DFT results

We ran r2SCAN meta-GGA on one impact of a neutral 15 eV Ar atom on Br-Si(100)(2×1) with one Si-Br bond on each dimer atom (incident along the normal, on a line that passes 0.93 Å from Br 2.1 Å above the top and 0.70 Å from Si at the top, slab at 0 K) (remark: not checked against measurements; one trajectory, not a mean) and found that its lasting energy change (of the relaxed slab and whatever left it, at rest, over the untouched slab and the free projectile) is 3.40 eV. We ran PBEsol on r²SCAN geometries on one impact of a neutral 50 eV Ar atom on rearranged form of amorphous SiO2 with F (incident along the normal, aimed at a point 0.1 Å from the middle of the widest gap between the top atoms, on a line that passes 1.84 Å from F 0.5 Å below the top and 1.56 Å from O 1.2 Å below the top, slab at 0 K) (remark: not checked against measurements; a longer run might end differently; one trajectory, not a mean; a learned potential made the glass) and found that its lasting energy change (of the relaxed slab holding the Ar and whatever left it, at rest, over the untouched slab and the free projectile) is 3.45 eV.